Simulation summary

Sc2HfIn (space group P4/mmm), Zr_Sc, substituted fraction x = 1/16 by MACE-MPA-0 (machine-learned potential) => energy of substitution 0.09 eV
Ga4AlAs2Sb3 (space group Cm), Se_Sb (site 3 of 3), substituted fraction x = 1/9 by DFT-r2SCAN => energy of substitution 0.07 eV
Mg3HfAu4 (space group P4/mmm), Ag_Mg (site 1 of 2), substituted fraction x = 1/12 by r2SCAN+rVV10 => energy of substitution 1.04 eV
Zr2N2Se (space group P63/mmc), P_N, substituted fraction x = 1/16 by DFT-r2SCAN => energy of substitution 3.98 eV
Ca2AgIn (space group Fm-3m), Pt_Ag, substituted fraction x = 1/8 by DFT-HSE06 => energy of substitution -0.84 eV
tetragonal AgInSe2, Nb_In, substituted fraction x = 1/8 by MS0 (remark: doubtful: it includes the strain energy of another functional's geometry) => energy of substitution 0.72 eV
MgCdSe2 (space group Pmc21), In_Cd, substituted fraction x = 1/8 by DFT-HSE06 (remark: doubtful: it includes the strain energy of another functional's geometry) => energy of substitution 1.34 eV
MgLaSn (space group P-62m), Zr_La, substituted fraction x = 1/9 by DFT-PBEsol => energy of substitution 1.25 eV
MgZnSeTe (space group R3m), Sb_Se, substituted fraction x = 1/7 by DFT-r2SCAN => energy of substitution 3.21 eV
α-PbO2, F_O, substituted fraction x = 1/16 by optPBE-vdW (remark: doubtful: it includes the strain energy of another functional's geometry) => energy of substitution -2.18 eV
MgCoCrS4 (space group Imma), Bi_S (next to 2 Co, 1 Cr and 1 Mg), substituted fraction x = 1/16 by WC (remark: doubtful: it includes the strain energy of another functional's geometry) => energy of substitution 2.75 eV
Hf2SnS4Se2 (space group P-3m1), P substituting for Se, 1 in 8 by r2SCAN+D3(BJ)-ATM => energy of substitution 1.85 eV
Ga3Al5N7P (space group P3m1), Sn substituting for Al (site 1 of 5), 1 in 15 by DFT-PBEsol => energy of substitution 4.60 eV
SrSnS2 (space group Pmc21), Br substituting for S (next to 4 Sn and 2 Sr), 1 in 16 by DFT (LDA) (remark: doubtful: it includes the strain energy of another functional's geometry) => energy of substitution 0.21 eV
YAu4 (space group C2/m), Cd_Au, substituted fraction x = 1/24 by DFT-HSE06 => energy of substitution 0.17 eV
RhPd3Te6 (space group R3), Fe_Pd (site 2 of 3), substituted fraction x = 1/12 by MACE-MPA-0 (machine-learned potential) => energy of substitution 0.99 eV